Crystal  System  Functional  Remark  Average ICOHP of the Cl-Ru bonds for added Cl coordinated to 1 Ru [eV]  Mean ICOBI per Cl–Ru bond, added Cl with 1 Ru neighbors
Ru(0001), with a quarter layer of O in hcp hollows (2×2), after adsorbing 11.9 Cl per nm²  1.01 nm² cell  r2SCAN+rVV10  a rebuilt layer, which a real surface needn't reach; from a provisional projection  -3.66  0.64